Computed values

Calculations on a single Pt adatom at an A step (with a square microfacet) of Au(111) with transition-state theory on r²SCAN+rVV10 (remark: this method missed its lab check on barriers) yield a hopping rate per path along the step edge, at its foot, at 25 °C of 0.24 s⁻¹, a hopping rate per path along the step edge, at its foot, at 100 °C of 100 s⁻¹, a hopping rate per path along the step edge, at its foot, at 250 °C of 100000 s⁻¹ and a hopping rate per path along the step edge, at its foot, at 400 °C of 4.7e+06 s⁻¹.
With transition-state theory on r²SCAN+rVV10, we obtain for a single Zn atom adsorbed at a close-packed step of Cu(100) (remark: this method missed its lab check on barriers) a hopping rate per path along the step edge, at its foot, at 25 °C of 2.2e+07 s⁻¹, a hopping rate per path along the step edge, at its foot, at 100 °C of 2.4e+08 s⁻¹, a hopping rate per path along the step edge, at its foot, at 250 °C of 3.8e+09 s⁻¹ and a hopping rate per path along the step edge, at its foot, at 400 °C of 1.7e+10 s⁻¹.
With transition-state theory on RPBE with r²SCAN+rVV10's prefactor, we obtain for a single Mg adatom at a close-packed step of Ag(100) (remark: the same calculation in r2SCAN+rVV10 missed its lab check on barriers) a hopping rate per path along the step edge, at its foot, at 25 °C of 5e+08 s⁻¹, a hopping rate per path along the step edge, at its foot, at 100 °C of 3.1e+09 s⁻¹, a hopping rate per path along the step edge, at its foot, at 250 °C of 2.4e+10 s⁻¹ and a hopping rate per path along the step edge, at its foot, at 400 °C of 7.6e+10 s⁻¹.
Calculations on an isolated In adatom at the B-type step (triangular microfacet) on Al(111) with transition-state theory on RPBE with r²SCAN+rVV10's prefactor (remark: the same calculation in r2SCAN+rVV10 missed its lab check on barriers) yield a hopping rate per path along the step edge, at its foot, at 25 °C of 4.4e+08 s⁻¹, a hopping rate per path along the step edge, at its foot, at 100 °C of 2.3e+09 s⁻¹, a hopping rate per path along the step edge, at its foot, at 250 °C of 1.5e+10 s⁻¹ and a hopping rate per path along the step edge, at its foot, at 400 °C of 4.2e+10 s⁻¹.
Calculations on a single Ir adatom at a B step (with a triangular microfacet) of Pd(111) with transition-state theory on r²SCAN+rVV10 with PBEsol's prefactor (remark: this method missed its lab check on barriers; the adatom is metastable, as it's lower once it enters or rearranges the surface; the slab's magnetism may be an artefact) yield a hopping rate per path along the step edge, at its foot, at 25 °C of 29 s⁻¹, a hopping rate per path along the step edge, at its foot, at 100 °C of 4400 s⁻¹, a hopping rate per path along the step edge, at its foot, at 250 °C of 1.3e+06 s⁻¹ and a hopping rate per path along the step edge, at its foot, at 400 °C of 3.2e+07 s⁻¹.